According to DFT-HSE06, a neutral V<sub>Mg</sub> center (10-fold site) in In<sub>3</sub>Mg<sub>2</sub>Rh (space group Pmma, No. 51) (24-atom cell, from the pure elements) (remark: doubtful: it includes the strain energy of another functional's geometry) has a defect formation energy of 1.33 eV.